First-principles data

We ran HSE06 hybrid DFT on ordered Ga₀.₆Al₀.₄As₀.₈Sb₀.₂ [R3m] and found that its calculated smallest direct gap is 0.672 eV.